Computed values

Within HSE06 hybrid DFT, δ-Ni2Al3 (sheared by +2.25% between the [1-100] and [0001] axes) is found to have a calculated band gap of 0.0 eV.

Within r2SCAN+D3(BJ), Ge2S3H2 in R-3 (under biaxial strain of -1.5% in the (0001) plane) is found to have a calculated band gap of 2.6 eV.

A15 Cr3Ge (-4.5% biaxial strain in (111), no Poisson relaxation) was studied in r2SCAN meta-GGA, where its calculated band gap equals 0.0 eV. In the lab, unstrained Cr3Ge (A15, Pm-3n) shows a band gap of 0 eV (a metal, no gap).

Within HSE06 hybrid DFT, MoNb4Ti in F-43m (lattice parameters set to TiV4Mo values) is found to have a calculated band gap of 0.0 eV.

AuCl3 in P21/c (under 0.5 GPa pressure) was studied in evGW0@r2SCAN, where its calculated band gap equals 3.4 eV.

Within evGW0@PBEsol, SnBrI in Pnma is found to have a calculated band gap of 3.4 eV.

Within rSCAN, CsPbBr3 in P4/mbm (-3% uniaxial strain along [100], other dimensions held) is found to have a calculated band gap of 2.1 eV.

AgCsO2 in Cmcm was studied in GW (G0W0 from HSE06), where its calculated band gap equals 3.8 eV.